First-principles data

gas-phase dissociative electron attachment e⁻ + SiBr(NMe2)3 → SiBr(NMe2)2⁻ + NMe2 | r2SCAN-D4//ωB97X-D3(BJ) (remark: not checked against measurements) | thermochemical threshold at 0 K 2.18 eV
beta-silicon nitride (space group P6$_{3}$/m), V$_\text{N}$-C$_\text{Si}$ pair, charge +3, Cs symmetry, local vibrational mode: the highest of 2, mainly a stretch of N-C | HSE06 at r2SCAN's lattice | harmonic wavenumber 1320 1/cm
(110) face of silicon in which every outermost atom carries one hydrogen atom, reaction Si-H* + SiH3Me → Si-SiH2Me* + H2 (SiH3Me = methylsilane), cell footprint 1.25 nm² | r2SCAN+rVV10 | H-H separation at the saddle point (bond formed in the reaction) 1.09 Å | Si-Si separation at the saddle point (bond formed in the reaction) 2.75 Å | Si-H interatomic distance at the TS geometry (shorter of two bonds broken in the reaction) 1.70 Å | silicon–hydrogen distance in the transition state for the longer of the two such bonds broken in the reaction 1.90 Å | lower bound on the imaginary frequency of the transition state 1326 1/cm | zero-point energy correction to the transition-state energy relative to the separated reactants -0.04 eV
H$_{2}$S adsorbed on the α-quartz SiO$_{2}$ (0001) surface (9.7 geminal silanols nm⁻²), adsorbed as the whole molecule, 0.70 per square nanometre | r2SCAN+rVV10 (remark: this method missed its lab check) | adsorption energy (negative if bound) -0.27 eV